DFT results

Sn2STe2Se (P2/m)
functional: PBE+D3(BJ)
remark: doubtful: the cell and its end members may not have kept one structure
excess enthalpy over a mechanical mixture of P2/m Sn2SSe3 and P2/m Sn2STe3: 12.08 meV atom⁻¹